Simulation summary

With DFT-r2SCAN, we obtain for a Ruᵢ center in luzonite Ga₀.₇₅Al₀.₂₅As [P-43m, no. 215] (atomically ordered alloy) a distance from the Ru atom to its nearest neighbour, Al (charge +2) of 2.55 Å, a distance from the Ru atom to its nearest neighbour, Al (charge +1) of 2.53 Å and a distance from the Ru atom to its nearest neighbour, Al (charge 0) of 2.51 Å.